Computed values

When In2Se (#194) is calculated with HSE (remark: doubtful: it includes the strain energy of another functional's geometry), the total energy with respect to the Pnnm structure is -28.58 meV atom⁻¹.